Simulation summary

crystal	symmetry	case	functional	remark	result
monoclinic HfO2	P21/c	Si on Hf's site next to interstitial Cu, charge +1, atom: Si with 5 O at 1.67 to 1.89 Å and 1 Cu at 2.34 Å, part of the defect	HSE06 ΔSCF on r²SCAN geometries	such values missed their lab check; the frozen core may make Si's shifts 10 to 20% too large	core-level Si 2p binding-energy shift (relative to Si on Hf's site at charge 0) 0.27 eV
amorphous HfO2 on amorphous SiO2	-	Si atom (bonded to 4 O at 1.59 to 1.71 Å; 3.8 Å from the defect's centre; 0.9 Å into the amorphous SiO2 from the interface) at interstitial O (charge 0; 0.7 Å into the amorphous SiO2 from the interface) in a stack	PBEsol ΔSCF on HSE06 geometries	atoms' shifts narrowly missed their lab check; one small model of the interface; includes a wider rearrangement of the stack; atoms move off their sites; the frozen core made Si's shifts 12% too large in test molecules	core-level Si 2p binding-energy shift (relative to the mean line inside the amorphous SiO2 without the defect) -0.50 eV; initial-state part of the Si 2p shift (relative to the mean line inside the amorphous SiO2 without the defect) -0.10 eV; final-state (screening) part of the Si 2p shift (relative to the mean line inside the amorphous SiO2 without the defect) -0.40 eV
HfO2/SiO2 gate stack on Si0.5Ge0.5(001) biaxially strained to Si	-	Si atom (bonded to 4 Si at 2.35 to 2.37 Å; 2.8 Å from the defect's centre; 7.4 Å into the Si0.5Ge0.5 from the Si0.5Ge0.5/SiO2 interface at the channel's upper face) at interstitial H (charge -1; 7.2 Å into the Si0.5Ge0.5 from the Si0.5Ge0.5/SiO2 interface at the channel's upper face) in a stack	PBEsol ΔSCF on HSE06 geometries	atoms' shifts narrowly missed their lab check; one small model of the interface; the alloy is an ordered stand-in; the frozen core made Si's shifts 12% too large in test molecules	core-level Si 2p binding-energy shift (relative to the mean line inside the Si0.5Ge0.5 without the defect) -0.24 eV; initial-state part of the Si 2p shift (relative to the mean line inside the Si0.5Ge0.5 without the defect) -0.32 eV; final-state (screening) part of the Si 2p shift (relative to the mean line inside the Si0.5Ge0.5 without the defect) 0.08 eV
4H-SiC	-	(S_C + N_i) complex, 4H polytype, charge +1, on the C site with 4 Si at 1.88 to 1.90 Å, atom: Si with 3 C at 1.87 to 2.10 Å, 1 N at 1.90 Å and 1 S at 2.19 Å, 1.9 Å from the defect	HSE06 ΔSCF on r²SCAN geometries	such values missed their lab check; the frozen core may make Si's shifts 10 to 20% too large	core-level Si 2p binding-energy shift (relative to the same site in the perfect crystal) 0.89 eV; core-level Si 2p binding-energy shift (relative to the mean over Si's sites in the perfect crystal) 0.87 eV